Zn4SSeTe2 (R3m) | rMS-RPBEl (remark: doubtful: it includes the strain energy of another functional's geometry) | energy of formation: -0.49 eV/atom
Ga6P5Sb (P3m1) | PBEsol | energy of formation: -0.30 eV/atom
HgCuSTe (R3m) | r2SCAN | energy of formation: -0.11 eV/atom
CaCd2O3 (P-3m1) | LAK | energy of formation: -2.02 eV/atom
Al2GaBAs4 (Pmm2) | r2SCAN | energy of formation: -0.33 eV/atom
Mg2ZnSSeTe (C2) | HSE06 | energy of formation: -1.14 eV/atom
ordered SnS1.5Se0.5 (P-3m1) | LDA (remark: doubtful: it includes the strain energy of another functional's geometry) | energy of formation: -0.46 eV/atom
ZrCu2Si2 (I4/mmm) | HSE06 (remark: doubtful: it includes the strain energy of another functional's geometry) | energy of formation: -0.50 eV/atom
Mg3Pt2Ag (P4/mmm) | AM05 | energy of formation: -0.60 eV/atom
BaAg2SiS4 (I-42m) | HSE06 | energy of formation: -1.05 eV/atom
YPdAg4 (R3m) | r²SCAN-L | energy of formation: -0.26 eV/atom
Zr2GaSi2 (C2/c) | PET-OMat-S (machine-learned potential) | energy of formation: -0.67 eV/atom
rhodium monoarsenide (RhAs) (Pnma) | PET-OMat-S (machine-learned potential) | energy of formation: -0.47 eV/atom
KAg2PSe4 (I-42m) | HSE06 | energy of formation: -0.49 eV/atom
ZnCd3Se4 (P-43m) | MACE-MPA-0 (machine-learned potential) | energy of formation: -0.65 eV/atom
Ti3Pd (Pm-3n) | r2SCAN | energy of formation: -0.35 eV/atom